According to r2SCAN with HSE06 band edges, a cerium-on-palladium substitution in orthorhombic Pd3Nb2Se8 in Pbam (Wyckoff site 4g, x = 0.14, y = 0.28, z = 0, growth conditions minimizing the defect's E_form) (remark: further charges may be stable) has a formation energy in the +2 charge state with the Fermi level at the valence band maximum of 1.00 eV, a formation energy in the +1 charge state with the Fermi level at the valence band maximum of 1.22 eV and a formation energy in the 0 charge state with the Fermi level at the valence band maximum of 2.06 eV.
According to HSE, La on Zr's site next to interstitial H in monoclinic ZrO2 in P21/c has a metastable (0/-) thermodynamic transition level above the valence band edge of 5.07 eV, a metastable (0/-) thermodynamic transition level below the conduction band edge of 0.14 eV, a metastable (-/2-) thermodynamic transition level above the valence band edge of 3.21 eV and a metastable (-/2-) thermodynamic transition level below the conduction band edge of 2.00 eV.
According to r2SCAN+U, monoclinic InMoO₄ in P2₁/c has an energy above hull (E_hull) of 26 meV per atom and a volumetric mass density of 6.33 g/cm3.
According to HSE, a (112) slab of tetragonal Ag₂CuPS₄ in I4̄ (terminated by S over 2 S, from the bulk band edges) has a conduction band minimum below the vacuum level of 4.09 eV.
According to HSE, a substitutionally disordered alloy of Ca(Lu₀.₁₂₅Al₀.₈₇₅)₂O₄ in Pnma has a calculated band-gap energy (incl. SOC) of 6.16 eV, a calculated bandgap bowing coefficient b of 1.90 eV and a bowing parameter with spin-orbit coupling of 3.61 eV.
At the HSE level, a complex of an O monovacancy and a F-on-O substitution (V_O–F_O) in monoclinic gallia shows a binding energy (energy cost of separating the pair) for Fermi level at the host's own trapped hole's level of -0.70 eV, a binding energy (energy cost of separating the pair) for EF at midgap of -0.70 eV, a binding energy (energy cost of separating the pair) for EF at the CBM of 0.33 eV and a binding energy (energy cost of separating the pair) for neutral pair from neutral constituents of 0.33 eV.
At the r2SCAN with HSE06 band edges level, a S-on-N substitution (S_N) in trigonal Sr₃P₆O₆N₈ in P3̄ (6g, (x, y, z) = (0.03, 0.33, 0.39), μi fixed by the compound's decomposition phases) (remark: further charges may be stable) shows a ΔHf (EF = E_VBM + Eg/2) of 3.40 eV.
According to r2SCAN+rVV10 with HSE06 band edges, a C-on-O substitution (C_O) in trigonal hafnium molybdate in P3̄1c (atomic position 12i: 0.05, 0.36, 0.8) has a number of unpaired electrons in the +4 charge state of 0.00, a number of unpaired electrons in the +3 charge state of 1, a number of unpaired electrons in the +2 charge state of 0.00, a number of unpaired electrons in the 0 charge state of 0.00 and a number of unpaired electrons in the -2 charge state of 0.00.
According to r2SCAN+rVV10 with HSE06 band edges, a Zr monovacancy (V_Zr) in 1T-zirconium(IV) sulfide (growth conditions giving the lowest defect formation energy) (remark: further charges may be stable) has a ΔHf (EF = E_VBM + Eg/2) of 3.23 eV.
At the r2SCAN+rVV10 level, monoclinic BiCuF₆ in C2/m shows a magnetization M of 0.00 μB per atom.
According to r2SCAN+rVV10 with HSE06 band edges, a Se-on-Sb antisite defect (Se_Sb) in rhombohedral CdGa₄Sb₄Se in R3m (3a site at (0, 0, 0.95)) has a (+/0) thermodynamic transition level above the valence band edge of 0.79 eV and a (+/0) thermodynamic transition level below the conduction band edge of 0.01 eV.
According to r²SCAN, a (111) slab of B2 rhodium aluminide in Pm3̄m (terminated by Al over Rh and, on the other side, terminated by Rh over Al) has a mean surface excess energy per unit area of 2.46 J/m2 and a mean tensile surface stress averaged over in-plane directions of 2.5 N/m.